compound & system & functional & remark & result \\
\hline
phosphosilicate glass with one P to eight Si (modelled as Si32P4O74) & reaction Si-O + CH3OH → Si-OCH3 + H-O of one molecule with one Si-O bond, at one 1.62 Å bond picked as typical, with the attacked Si bonded to 4 O, and the leaving O to 2 Si at an angle of 131° to the bond & transition-state theory on r2SCAN+rVV10 & not checked against measurements; the glass is a bond-switching model; no tunnelling or back reaction & log10 of the pre-exponential factor in s⁻¹ at 25 °C, including the zero-point contribution 14.3; common logarithm of the rate constant in s⁻¹ at T = 400 °C, given a molecule neighboring the bond -2.4; reaction rate per bond at 400 °C in equilibrium with a gas reservoir at 1 bar (log10 of the value in s⁻¹) -9.6; log10 of the pre-exponential factor in s⁻¹ at 400 °C, including the zero-point contribution 13.5; common logarithm of the rate constant in s⁻¹ at T = 900 °C, given a molecule neighboring the bond 4.1; reaction rate per bond at 900 °C in equilibrium with a gas reservoir at 1 bar (log10 of the value in s⁻¹) -3.8 \\
amorphous Al2SiO5 & reaction Al-O + HCl → Al-Cl + H-O of one molecule with one Al-O bond, at one 1.75 Å bond picked as typical, with the attacked Al bonded to 4 O, and the leaving O to 1 Si and 2 Al at angles of 116° and 150° to the bond & transition-state theory on r2SCAN+rVV10 & not checked against measurements; a learned potential made the glass; the attacked bond doesn't fully break; a higher saddle may lie on the way; no tunnelling or back reaction & log10 of the pre-exponential factor in s⁻¹ at 25 °C, including the zero-point contribution 14.0; log10 of the pre-exponential factor in s⁻¹ at 400 °C, including the zero-point contribution 13.5; log10 of the pre-exponential factor in s⁻¹ at 900 °C, including the zero-point contribution 13.3 \\
Si₂₈B₂₄N₅₄C₈H₁₀ model of amorphous SiBCN with 8 at.% hydrogen & reaction B-N + HBr → B-Br + H-N of one molecule with one B-N bond, at one 1.47 Å bond picked for a low product, with the attacked B bonded to 3 N, and the leaving N to 3 B at angles of 96° and 118° to the bond & transition-state theory on r2SCAN+rVV10 & not checked against measurements; the glass is a bond-switching model; the attacked bond doesn't fully break; no tunnelling or back reaction & log10 of the pre-exponential factor in s⁻¹ at 25 °C, including the zero-point contribution 13.8; log10 of the pre-exponential factor in s⁻¹ at 400 °C, including the zero-point contribution 13.0; log10 of the pre-exponential factor in s⁻¹ at 900 °C, including the zero-point contribution 12.8 \\
amorphous SiO2 of low density & reaction Si-O + HCl → Si-Cl + H-O of one molecule with one Si-O bond, at one 1.63 Å bond picked as typical, with the attacked Si bonded to 4 O, and the leaving O to 2 Si at an angle of 127° to the bond & transition-state theory on r2SCAN+rVV10 & not checked against measurements; the glass is a bond-switching model; rough, as the saddle's unstable mode wasn't resolved; no tunnelling or back reaction & log10 of the pre-exponential factor in s⁻¹ at 25 °C, including the zero-point contribution 10.4; common logarithm of the rate constant in s⁻¹ at T = 400 °C, given a molecule neighboring the bond -4.4; reaction rate per bond at 400 °C in equilibrium with a gas reservoir at 1 bar (log10 of the value in s⁻¹) -8.2; log10 of the pre-exponential factor in s⁻¹ at 400 °C, including the zero-point contribution 11.0; common logarithm of the rate constant in s⁻¹ at T = 900 °C, given a molecule neighboring the bond 2.3; reaction rate per bond at 900 °C in equilibrium with a gas reservoir at 1 bar (log10 of the value in s⁻¹) -2.4 \\
organosilicate glass (SiCOH) with one methyl group to three Si (modelled as Si30C10O55H30) & reaction Si-CH3 + CH3OH → Si-OCH3 + CH4 of one molecule with one Si-CH3 bond, at one 1.83 Å bond picked for a low transition state, with the attacked Si bonded to 3 O and 1 C, and the leaving C to 3 H and 1 Si at angles of 108°, 112° and 113° to the bond & transition-state theory on r2SCAN+rVV10 & not checked against measurements; the glass is a bond-switching model; no tunnelling or back reaction & log10 of the pre-exponential factor in s⁻¹ at 900 °C, including the zero-point contribution 12.2 \\
Si₄₀C₄₄H₆₀ model of a-SiC:H at 42 at% H & reaction Si-CH3 + CH3OH → Si-OCH3 + CH4 of one molecule with one Si-CH3 bond, at one 1.87 Å bond picked for a low transition state, with the attacked Si bonded to 1 H and 3 C, and the leaving C to 3 H and 1 Si at angles of 107°, 112° and 114° to the bond & transition-state theory on r2SCAN+rVV10 & not checked against measurements; the glass is a bond-switching model; no tunnelling or back reaction & log10 of the pre-exponential factor in s⁻¹ at 900 °C, including the zero-point contribution 13.1 \\
borophosphosilicate glass with a 3:2:14 molar ratio of boron to phosphorus to silicon (model composition Si₂₈B₆P₄O₇₅) & reaction Si-O + CH3OH → Si-OCH3 + H-O of one molecule with one Si-O bond, at one 1.6 Å bond picked as typical, with the attacked Si bonded to 4 O, and the leaving O to 2 Si at an angle of 138° to the bond & transition-state theory on r2SCAN+rVV10 & not checked against measurements; the glass is a bond-switching model; a higher saddle may lie on the way; no tunnelling or back reaction & log10 of the pre-exponential factor in s⁻¹ at 25 °C, including the zero-point contribution 14.7; common logarithm of the rate constant in s⁻¹ at T = 400 °C, given a molecule neighboring the bond 1.7; reaction rate per bond at 400 °C in equilibrium with a gas reservoir at 1 bar (log10 of the value in s⁻¹) -9.1; log10 of the pre-exponential factor in s⁻¹ at 400 °C, including the zero-point contribution 13.6; common logarithm of the rate constant in s⁻¹ at T = 900 °C, given a molecule neighboring the bond 6.4; reaction rate per bond at 900 °C in equilibrium with a gas reservoir at 1 bar (log10 of the value in s⁻¹) -3.5 \\
amorphous Ta₂O₅ network & reaction Ta-O + H2S → Ta-SH + H-O of one molecule with one Ta-O bond, at one 2.01 Å bond picked for a low transition state, with the attacked Ta bonded to 5 O, and the leaving O to 3 Ta at angles of 100° and 141° to the bond & transition-state theory on r2SCAN+rVV10 & not checked against measurements; a learned potential made the glass; rough, as the saddle's unstable mode wasn't resolved; the attacked bond doesn't fully break; the product is barely a minimum; no tunnelling or back reaction & log10 of the pre-exponential factor in s⁻¹ at 25 °C, including the zero-point contribution 13.5; log10 of the pre-exponential factor in s⁻¹ at 400 °C, including the zero-point contribution 12.9; log10 of the pre-exponential factor in s⁻¹ at 900 °C, including the zero-point contribution 12.8 \\
amorphous Si-O-C network in which 9% of the atoms are C and none are H (model stoichiometry Si₄₂C₁₀O₆₄) & reaction Si-O + CH3OH → Si-OCH3 + H-O of one molecule with one Si-O bond, at one 1.67 Å bond picked for a low transition state, with the attacked Si bonded to 4 O, and the leaving O to 2 Si at an angle of 158° to the bond & transition-state theory on r2SCAN+rVV10 & not checked against measurements; the glass is a bond-switching model; other bonds change too; includes the molecule's move from another atom, where it may react more easily; no tunnelling or back reaction & log10 of the pre-exponential factor in s⁻¹ at 25 °C, including the zero-point contribution 13.9; common logarithm of the rate constant in s⁻¹ at T = 400 °C, given a molecule neighboring the bond 8.4; log10 of the pre-exponential factor in s⁻¹ at 400 °C, including the zero-point contribution 13.3; common logarithm of the rate constant in s⁻¹ at T = 900 °C, given a molecule neighboring the bond 10.3; log10 of the pre-exponential factor in s⁻¹ at 900 °C, including the zero-point contribution 13.2 \\
amorphous organosilicate dielectric (SiCOH) with a CH₂ bridge fraction of 0.25 (model composition Si₃₂C₁₆O₄₈H₃₂) & reaction Si-O + CH3OH → Si-OCH3 + H-O of one molecule with one Si-O bond, at one 1.64 Å bond picked for a low product, with the attacked Si bonded to 3 O and 1 C, and the leaving O to 2 Si at an angle of 135° to the bond & transition-state theory on r2SCAN+rVV10 & not checked against measurements; the glass is a bond-switching model; no tunnelling or back reaction & log10 of the pre-exponential factor in s⁻¹ at 25 °C, including the zero-point contribution 14.1; common logarithm of the rate constant in s⁻¹ at T = 400 °C, given a molecule neighboring the bond 0.9; reaction rate per bond at 400 °C in equilibrium with a gas reservoir at 1 bar (log10 of the value in s⁻¹) -4.2; log10 of the pre-exponential factor in s⁻¹ at 400 °C, including the zero-point contribution 13.1; common logarithm of the rate constant in s⁻¹ at T = 900 °C, given a molecule neighboring the bond 5.8; reaction rate per bond at 900 °C in equilibrium with a gas reservoir at 1 bar (log10 of the value in s⁻¹) -0.4 \\
amorphous GeSe₂ network & reaction Ge-Se + HBr → Ge-Br + H-Se of one molecule with one Ge-Se bond, at one 2.51 Å bond picked as typical, with the attacked Ge bonded to 3 Se and 1 Ge, and the leaving Se to 3 Ge at angles of 105° and 111° to the bond & transition-state theory on r2SCAN+rVV10 & not checked against measurements; a learned potential made the glass; the highest of 2 saddles; a higher saddle may lie on the way; no tunnelling or back reaction & log10 of the pre-exponential factor in s⁻¹ at 25 °C, including the zero-point contribution 13.5; common logarithm of the rate constant in s⁻¹ at T = 400 °C, given a molecule neighboring the bond 3.0; reaction rate per bond at 400 °C in equilibrium with a gas reservoir at 1 bar (log10 of the value in s⁻¹) -0.6; log10 of the pre-exponential factor in s⁻¹ at 400 °C, including the zero-point contribution 13.1; common logarithm of the rate constant in s⁻¹ at T = 900 °C, given a molecule neighboring the bond 7.2; reaction rate per bond at 900 °C in equilibrium with a gas reservoir at 1 bar (log10 of the value in s⁻¹) 2.3 \\
amorphous GeSe network & reaction Ge-Se + CH3OH → Ge-OCH3 + H-Se of one molecule with one Ge-Se bond, at one 2.42 Å bond picked as typical, with the attacked Ge bonded to 3 Se and 1 Ge, and the leaving Se to 2 Ge at an angle of 93° to the bond & transition-state theory on r2SCAN+rVV10 & not checked against measurements; a learned potential made the glass; leaves out any barrier to the bond's final parting; a higher saddle may lie on the way; no tunnelling or back reaction & log10 of the pre-exponential factor in s⁻¹ at 25 °C, including the zero-point contribution 15.6; common logarithm of the rate constant in s⁻¹ at T = 400 °C, given a molecule neighboring the bond 2.5; reaction rate per bond at 400 °C in equilibrium with a gas reservoir at 1 bar (log10 of the value in s⁻¹) -15.1; log10 of the pre-exponential factor in s⁻¹ at 400 °C, including the zero-point contribution 14.3; common logarithm of the rate constant in s⁻¹ at T = 900 °C, given a molecule neighboring the bond 7.1; reaction rate per bond at 900 °C in equilibrium with a gas reservoir at 1 bar (log10 of the value in s⁻¹) -6.7 \\
amorphous As₂Se₃ network & reaction As-As + H2 → As-H + H-As of one molecule with one As-As bond, at one 2.54 Å bond picked for a low transition state, with the attacked As bonded to 2 Se and 1 As, and the leaving As to 2 Se and 1 As at angles of 84° and 99° to the bond & transition-state theory on r2SCAN+rVV10 & not checked against measurements; a learned potential made the glass; other bonds change too; rough, as the saddle's unstable mode wasn't resolved; the gap nearly closes, so one determinant may be unreliable; no tunnelling or back reaction & log10 of the pre-exponential factor in s⁻¹ at 25 °C, including the zero-point contribution 11.9; common logarithm of the rate constant in s⁻¹ at T = 400 °C, given a molecule neighboring the bond -2.3; reaction rate per bond at 400 °C in equilibrium with a gas reservoir at 1 bar (log10 of the value in s⁻¹) -7.0; log10 of the pre-exponential factor in s⁻¹ at 400 °C, including the zero-point contribution 11.9; common logarithm of the rate constant in s⁻¹ at T = 900 °C, given a molecule neighboring the bond 3.7; reaction rate per bond at 900 °C in equilibrium with a gas reservoir at 1 bar (log10 of the value in s⁻¹) -0.8 \\
amorphous HfSiO₄ network & reaction Si-O + CH3OH → Si-OCH3 + H-O of one molecule with one Si-O bond, at one 1.62 Å bond picked for a low transition state, with the attacked Si bonded to 4 O, and the leaving O to 1 Si and 2 Hf at angles of 93° and 171° to the bond & transition-state theory on r2SCAN+rVV10 & not checked against measurements; a learned potential made the glass; other bonds change too; the highest of 2 saddles; includes the molecule's move from another atom, where it may react more easily; the attacked bond doesn't fully break; a higher saddle may lie on the way; no tunnelling or back reaction & log10 of the pre-exponential factor in s⁻¹ at 25 °C, including the zero-point contribution 14.6; log10 of the pre-exponential factor in s⁻¹ at 400 °C, including the zero-point contribution 13.6; log10 of the pre-exponential factor in s⁻¹ at 900 °C, including the zero-point contribution 13.3 \\
amorphous GeO₂ network & reaction Ge-O + CH3OH → Ge-OCH3 + H-O of one molecule with one Ge-O bond, at one 1.77 Å bond picked for a low transition state, with the attacked Ge bonded to 4 O, and the leaving O to 2 Ge at an angle of 124° to the bond & transition-state theory on r2SCAN+rVV10 & not checked against measurements; a learned potential made the glass; other bonds change too; includes the molecule's move from another atom, where it may react more easily; no tunnelling or back reaction & log10 of the pre-exponential factor in s⁻¹ at 25 °C, including the zero-point contribution 14.8; common logarithm of the rate constant in s⁻¹ at T = 400 °C, given a molecule neighboring the bond 7.8; log10 of the pre-exponential factor in s⁻¹ at 400 °C, including the zero-point contribution 13.8; common logarithm of the rate constant in s⁻¹ at T = 900 °C, given a molecule neighboring the bond 10.0; log10 of the pre-exponential factor in s⁻¹ at 900 °C, including the zero-point contribution 13.5 \\
amorphous WO3 & reaction W-O + HBr → W-Br + H-O of one molecule with one W-O bond, at one 1.7 Å bond picked for a low transition state, with the attacked W bonded to 5 O, and the leaving O to 1 W & transition-state theory on r2SCAN+rVV10 & not checked against measurements; a learned potential made the glass; its cells are open ones, with large voids; rough, as the saddle's unstable mode wasn't resolved; the attacked bond doesn't fully break; no tunnelling or back reaction & log10 of the pre-exponential factor in s⁻¹ at 25 °C, including the zero-point contribution 12.5; log10 of the pre-exponential factor in s⁻¹ at 400 °C, including the zero-point contribution 12.1; log10 of the pre-exponential factor in s⁻¹ at 900 °C, including the zero-point contribution 11.9 \\
amorphous Hf₂Si₂O₅N₂ network & reaction Si-N + H2 → Si-H + H-N of one molecule with one Si-N bond, at one 1.68 Å bond picked as typical, with the attacked Si bonded to 2 O and 2 N, and the leaving N to 2 Si and 1 Hf at angles of 126° and 134° to the bond & transition-state theory on r2SCAN+rVV10 & not checked against measurements; a learned potential made the glass; the attacked bond doesn't fully break; a higher saddle may lie on the way; no tunnelling or back reaction & log10 of the pre-exponential factor in s⁻¹ at 25 °C, including the zero-point contribution 12.3; log10 of the pre-exponential factor in s⁻¹ at 400 °C, including the zero-point contribution 11.9; log10 of the pre-exponential factor in s⁻¹ at 900 °C, including the zero-point contribution 11.7 \\
amorphous Nb₂O₅ network & reaction Nb-O + H2S → Nb-SH + H-O of one molecule with one Nb-O bond, at one 1.94 Å bond picked as typical, with the attacked Nb bonded to 7 O, and the leaving O to 2 Nb at an angle of 166° to the bond & transition-state theory on r2SCAN+rVV10 & not checked against measurements; a learned potential made the glass; other bonds change too; the attacked bond doesn't fully break; no tunnelling or back reaction & log10 of the pre-exponential factor in s⁻¹ at 25 °C, including the zero-point contribution 13.9; log10 of the pre-exponential factor in s⁻¹ at 400 °C, including the zero-point contribution 13.1; log10 of the pre-exponential factor in s⁻¹ at 900 °C, including the zero-point contribution 12.9 \\
Si₄₀O₄₀N₁₈C₁₀H₁₄ model of amorphous SiOCN with 11 at.% hydrogen & reaction Si-C + HBr → Si-Br + H-C of one molecule with one Si-C bond, at one 1.88 Å bond picked as typical, with the attacked Si bonded to 2 O, 1 N and 1 C, and the leaving C to 2 H and 2 Si at angles of 106°, 106° and 129° to the bond & transition-state theory on r2SCAN+rVV10 & not checked against measurements; the glass is a bond-switching model; rough, as the saddle's unstable mode wasn't resolved; no tunnelling or back reaction & log10 of the pre-exponential factor in s⁻¹ at 25 °C, including the zero-point contribution 12.2; common logarithm of the rate constant in s⁻¹ at T = 400 °C, given a molecule neighboring the bond -4.2; reaction rate per bond at 400 °C in equilibrium with a gas reservoir at 1 bar (log10 of the value in s⁻¹) -7.4; log10 of the pre-exponential factor in s⁻¹ at 400 °C, including the zero-point contribution 11.9; common logarithm of the rate constant in s⁻¹ at T = 900 °C, given a molecule neighboring the bond 2.6; reaction rate per bond at 900 °C in equilibrium with a gas reservoir at 1 bar (log10 of the value in s⁻¹) -2.0 \\
amorphous silicon nitride with excess silicon and 13 at.% incorporated H (SiN:H, simulated as Si₅₂N₅₆H₁₆) & reaction Si-Si + H2 → Si-H + H-Si of one molecule with one Si-Si bond, at one 2.43 Å bond picked as typical, with the attacked Si bonded to 1 H, 2 N and 1 Si, and the leaving Si to 3 N and 1 Si at angles of 91°, 98° and 145° to the bond & transition-state theory on r2SCAN+rVV10 & not checked against measurements; the glass is a bond-switching model; other bonds change too; no tunnelling or back reaction & log10 of the pre-exponential factor in s⁻¹ at 900 °C, including the zero-point contribution 11.1 \\